Computed values

[rev-vdW-DF2] ScCp2Cl adsorbed on Al/Sc-terminated Al3Sc(111): shortest bond from adsorbate Cl to surface Sc = 2.52 Å, longest Sc-C bond length within the adsorbate = 2.50 Å, longest C-C bond length within the adsorbate = 1.42 Å, Sc-Cl bond length within the adsorbate = 2.54 Å